| crystal | space group | system | theory | remark | result |
|---|---|---|---|---|---|
| In₂AgBaGe | No. 44 | - | PBEsol | - | DOS within ~0.2 eV of EF 0.252 states/eV per atom; directionally averaged bare plasma frequency 3.757 eV; direction-averaged ρλ 26.70 10⁻¹⁶ Ω m² |
| PdSi₂ | No. 225 | with the lattice vectors of PdAl₂ | HSE06 | - | DOS within ~0.2 eV of EF 0.264 states/eV per atom; Fermi velocity averaged over the Fermi surface 9.761 10⁵ m/s |
| ZnIr₂Zr | No. 123 | - | vdW-DF3-opt1 | - | DOS within ~0.2 eV of EF 0.229 states/eV per atom |
| PdRuHf₂ | No. 225 | - | r2SCAN | - | DOS within ~0.2 eV of EF 0.671 states/eV per atom; Fermi velocity averaged over the Fermi surface 4.882 10⁵ m/s |
| TiCuPt | P63/mmc | - | WC+SOC | - | DOS within ~0.2 eV of EF 0.753 states/eV per atom |
| Bi₂HfBa | No. 166 | - | r2SCAN+SOC | - | DOS within ~0.2 eV of EF 0.226 states/eV per atom; Fermi velocity averaged over the Fermi surface 5.582 10⁵ m/s |
| Ti4RuPd | P4/mmm | -3% biaxial strain in the (001) plane, other dimensions held | r2SCAN | doubtful: the average over energy may be far from the value at the Fermi level itself, and can even change the other way | DOS within ~0.2 eV of EF 0.622 states/eV per atom |
| EuGe2-type BaSi₂ | - | -1.2% strain applied along the [0001] axis | rSCAN | - | DOS within ~0.2 eV of EF 0.309 states/eV per atom; Fermi velocity averaged over the Fermi surface 5.750 10⁵ m/s |
| Ni₂Te | No. 63 | (010) biaxial strain, ε = +0.5% | HSE06 | - | DOS within ~0.2 eV of EF 0.541 states/eV per atom |
| Ba2Au3Ga | Pmm2 | - | r2SCAN | - | DOS within ~0.2 eV of EF 0.534 states/eV per atom |
| InScAu2Si2 | P-6m2 | - | LDA (VWN) | - | DOS within ~0.2 eV of EF 0.367 states/eV per atom |
| AlVB | No. 63 | - | r2SCAN+SOC | - | DOS within ~0.2 eV of EF 0.570 states/eV per atom |
| Pt₃P₂ | No. 115 | with the lattice vectors of Rh₃P₂ | PBEsol | - | DOS within ~0.2 eV of EF 0.549 states/eV per atom; directionally averaged bare plasma frequency 4.055 eV; bare in-plane plasma frequency ωp,ab 4.211 eV; Drude plasma energy ħω_p along the c axis 3.723 eV; direction-averaged ρλ 14.29 10⁻¹⁶ Ω m²; basal-plane ρλ 13.70 10⁻¹⁶ Ω m² |
| Cu2SnTe3 | Imm2 | +1.6% biaxial strain in the (001) plane, other dimensions held | LAK | - | DOS within ~0.2 eV of EF 0.082 states/eV per atom |
| ZnCaSr | No. 129 | - | HSE06 | - | DOS within ~0.2 eV of EF 0.861 states/eV per atom |
| LaMo2Sn2C | P4/mmm | - | LDA | - | DOS within ~0.2 eV of EF 0.684 states/eV per atom |